Simulation summary

Al7Au3La [R-3c] by DFT (r2SCAN) -> elastic shear modulus 70.2 GPa, tensile modulus 173 GPa, negative ratio of transverse to axial strain 0.23, calculated density 7.49 g/cm³, bulk modulus B 107 GPa, universal anisotropic index 0.26
lutetium molybdate (Lu2Mo3O12) [C2/c] by DFT (r2SCAN) -> elastic shear modulus 38.9 GPa, tensile modulus 101 GPa, negative ratio of transverse to axial strain 0.30, calculated density 6.29 g/cm³, bulk modulus B 84.1 GPa, universal anisotropic index 0.42